First-principles data

| formula | symmetry | case | functional | remark | E_f [eV] |
|---|---|---|---|---|---|
| Sr2Ag4SbAs3 | P-4m2 | V_Sr^×, 30-atom cell, chemical potentials of the pure elements | r2SCAN+SOC | doubtful: it includes the strain energy of another functional's geometry | 3.93 |
| YAgW2O8 | C2/m | neutral W vacancy (4-fold site), 24-atom cell, from the pure elements | HSE06 | - | 17.00 |
| Cs4RbCuSb2 | R-3m | Cu_Sb^×, 32-atom cell, chemical potentials of the pure elements | r2SCAN+D3(BJ) | - | 4.18 |
| PdAu14In | Amm2 | Pd_Au^× (site 3 of 7), 32-atom cell, chemical potentials of the pure elements | r2SCAN | - | -0.32 |
| Sc5GaN6 | C2/m | V_N^× (site 2 of 2), 36-atom cell, chemical potentials of the pure elements | HSE06 | doubtful: it includes the strain energy of another functional's geometry | 3.57 |
| MgPd2Ga | P6_3/mmc | Pd_Ga^×, 32-atom cell, chemical potentials of the pure elements | PBEsol | - | 1.40 |
| CdZn2Se2Te | P3m1 | V_Zn^× (next to 1 Se and 3 Te), 24-atom cell, chemical potentials of the pure elements | optB86b-vdW | doubtful: it includes the strain energy of another functional's geometry | 2.21 |
| Cr2FePt9 | P4/mmm | Pt_Cr^×, 48-atom cell, chemical potentials of the pure elements | r2SCAN | - | 1.49 |
| Mg3Zn5Se4Te4 | Pm | V_Te^× (site 2 of 4), 32-atom cell, chemical potentials of the pure elements | r2SCAN+rVV10 | doubtful: it includes the strain energy of another functional's geometry | 3.65 |
| Ta4Mo3 | R-3m | Ta_Mo^× (next to 1 Mo and 7 Ta), 28-atom supercell, Mo-rich conditions | rMS-RPBEl | doubtful: it includes the strain energy of another functional's geometry | 0.75 |
| Zr5NbC6 | C2/m | neutral C vacancy (site 2 of 2), 36-atom cell, from the pure elements | PET-OMat-S (machine-learned potential) | - | 1.05 |
| BaOsFeO6 | P312 | Os_i^×, 27-atom cell, chemical potentials of the pure elements | PBEsol | doubtful | 2.77 |